Calculated properties

r2SCAN with spin-orbit coupling gives HgCdSi2As4 (I-4) a ΔE_valley (VBM, r2SCAN) of 0.000 meV.